Simulation summary

r2SCAN+rVV10 predicts that PaRbCl₅ (space group C2/c, no. 15) has a formation energy from the elements of -2.28 eV/atom.

r2SCAN predicts that RuMgSr₂O₆ (space group R3̄, no. 148) has a formation energy from the elements of -2.38 eV/atom.

r2SCAN predicts that NbWFe4 (space group F-43m) has a formation energy from the elements of 0.05 eV/atom.

r2SCAN+rVV10 gives ZnY₂Sb₄ (space group P4̄m2, no. 115) a formation energy from the elements of -0.80 eV/atom.

r2SCAN gives AlBa₂Te₃O₁₂ (space group R3̄m, no. 166) a formation energy from the elements of -1.88 eV/atom.

r2SCAN predicts that Ca2RhCu (space group Amm2) has a formation energy from the elements of -0.27 eV/atom.

r2SCAN predicts that Mg₅I₂O₁₂ (space group P1, no. 1) has a formation energy from the elements of -1.75 eV/atom.

r2SCAN+rVV10 predicts that GaMnSe₃ (space group C2/m, no. 12) has a formation energy from the elements of -0.66 eV/atom.

r2SCAN predicts that Al₂RhLa (space group Cmcm, no. 63) has a formation energy from the elements of -0.84 eV/atom.

r2SCAN+U gives Mn(SO4)2 (space group R3) a formation energy from the elements of -1.47 eV/atom.

r2SCAN+rVV10 predicts that GaLa₃O (space group Pm3̄m, no. 221) has a formation energy from the elements of -1.55 eV/atom.

r2SCAN predicts that ZrCuNaSe₃ (space group Pnma, no. 62) has a formation energy from the elements of -1.25 eV/atom.

r2SCAN gives Zn₂Cu₂La (space group I4/mmm, no. 139) a formation energy from the elements of -0.24 eV/atom.

r2SCAN predicts that ScMg5 (space group P4/mmm) has a formation energy from the elements of -0.02 eV/atom.

r2SCAN gives Zn₃La (space group R3̄m, no. 166) a formation energy from the elements of -0.33 eV/atom.

r2SCAN+rVV10 gives KNi(N2HS2)(CN)2 (space group P21/c) a formation energy from the elements of -0.05 eV/atom.

r2SCAN+rVV10 predicts that C₅H₁₁ClN₄O (space group P2₁, no. 4) has a formation energy from the elements of -0.20 eV/atom.

r2SCAN+rVV10 gives FeCs₂Te₂ (space group Ibam, no. 72) a formation energy from the elements of -0.86 eV/atom.

r2SCAN gives ZrTi2Te (space group Cmcm) a formation energy from the elements of -0.47 eV/atom.

r2SCAN predicts that AlWMn₂ (space group Fm3̄m, no. 225) has a formation energy from the elements of -0.08 eV/atom.

r2SCAN+rVV10 predicts that BaAu2SiSe3S (space group P1) has a formation energy from the elements of -0.87 eV/atom.

r2SCAN+rVV10 gives Y₄Ca₃Se₈ (space group C2/m, no. 12) a formation energy from the elements of -2.22 eV/atom.

r2SCAN predicts that LaNiZn11 (space group C2/m) has a formation energy from the elements of -0.24 eV/atom.

r2SCAN gives In₄YSr₃ (space group P4/mmm, no. 123) a formation energy from the elements of -0.56 eV/atom.

r2SCAN+rVV10 predicts that Tm₃Sr₄LiSe₈ (space group R3̄m, no. 166) has a formation energy from the elements of -2.15 eV/atom.

r2SCAN predicts that Cm4Se7S (space group P1) has a formation energy from the elements of -1.77 eV/atom.

r2SCAN predicts that Zn₅Fe (space group Cm, no. 8) has a formation energy from the elements of 0.01 eV/atom.

r2SCAN gives PuLaN₃ (space group P1̄, no. 2) a formation energy from the elements of -1.31 eV/atom.

r2SCAN gives Cu₄BaSb₂ (space group R3̄m, no. 166) a formation energy from the elements of -0.30 eV/atom.

r2SCAN+rVV10 predicts that C₄H₆FN₃Zn (space group I4̄2d, no. 122) has a formation energy from the elements of -0.39 eV/atom.

r2SCAN gives Ba4CaZr5O15 (space group I-42m) a formation energy from the elements of -3.57 eV/atom.

r2SCAN predicts that Ga₂BaSi₂ (space group Cmcm, no. 63) has a formation energy from the elements of -0.38 eV/atom.